{"compound": "Ra2FeTaO6", "space_group": "Fm-3m", "system": "Cl substituting for O, 1 in 24", "method": "DFT (PBEsol)", "remark": "not the ground state", "theoretical energy of the lowest unoccupied state relative to the highest occupied state [eV]": 0.000}
{"compound": "IrSr3LiO6", "space_group": "No. 167", "system": "Pd_Ir defect, 1 out of 4", "method": "MS-B86bl", "density of electronic states g(E) within roughly 0.4 eV on either side of the Fermi level [states/eV per atom]": 0.253, "DOS spin polarization near E_F [%]": -79.00, "net spin magnetic moment per cell [μ_B]": 7, "highest spin moment of any atom [μ_B]": 1.300}
{"compound": "Al5Ti", "space_group": "No. 65", "method": "BEEF-vdW", "remark": "doubtful: it includes the strain energy of another functional's geometry", "formation enthalpy [eV per atom]": -0.21}
{"compound": "Au4Y2MgCa", "space_group": "No. 166", "system": "Ti_Ca defect, 1 out of 4", "method": "rev-vdW-DF2", "density of electronic states g(E) within roughly 0.4 eV on either side of the Fermi level [states/eV per atom]": 0.609}
{"compound": "V2Sc2O7 (010)", "space_group": "No. 12", "system": "t_film = 13.3 Å", "method": "DFT (r2SCAN)", "E_vac − E_VBM [eV]": 3.56}
{"compound": "CrLa2O6", "space_group": "No. 15", "system": "N_O defect (site 3 of 3), 1 out of 24", "method": "r2SCAN+rVV10", "net spin magnetic moment per cell [μ_B]": 1, "highest spin moment of any atom [μ_B]": 0.788}
{"compound": "YVGe", "space_group": "P4/nmm", "system": "(100) surface, 7.7 Å film", "method": "DFT (r2SCAN)", "remark": "doubtful", "E_vac − E_F [eV]": 3.60}
{"compound": "AlCa2Si", "system": "film with its surfaces parallel to the (010) planes, about 11 Å thick, orientation given in the ordered crystal's axes, with lithium in place of the outermost calcium", "method": "DFT (r2SCAN)", "E_vac − E_F [eV]": 3.89}
{"compound": "SnAg2RaSe4", "space_group": "No. 23", "method": "DFT (PBEsol)", "min. optical phonon freq. at Γ (imag. as negative) [cm^-1]": 25.76}
{"compound": "V4InC2Sb", "space_group": "P-6m2", "system": "W substituting for V (site 2 of 2), 1 in 16", "method": "r2SCAN-L", "remark": "doubtful: it includes the strain energy of another functional's geometry", "energy of substitution [eV]": 0.99}
{"compound": "In2TeSe", "space_group": "No. 164", "system": "nanosheet, 2L", "method": "HSE12s", "E_vac − E_VBM [eV]": 5.98}
{"compound": "B5SbAs4 (11-20)", "space_group": "No. 160", "system": "t_film = 6.9 Å", "method": "TASK", "theoretical band gap [eV]": 0.85}
{"compound": "Zn2Cd2KAs3 (11-20)", "space_group": "No. 166", "system": "t_film = 8.4 Å", "method": "HSE12", "theoretical minimum direct energy gap [eV]": 1.375}
{"compound": "Zn3Si3WO12", "space_group": "R3", "system": "Ga substituting for Zn, 1 in 6", "method": "DFT (r2SCAN)", "net spin magnetic moment per cell [μ_B]": 1, "highest spin moment of any atom [μ_B]": 0.417}
{"compound": "Pd12W (001)", "space_group": "No. 204", "system": "t_film = 3.7 Å", "method": "BLYP", "E_vac − E_F [eV]": 4.36}
{"compound": "Ga5NbSe9", "space_group": "No. 1", "system": "two solute atoms far from each other", "method": "MACE-MPA-0+D3(BJ) (machine-learned potential)", "E_int of the pair (< 0 for attraction) [eV]": 0.335}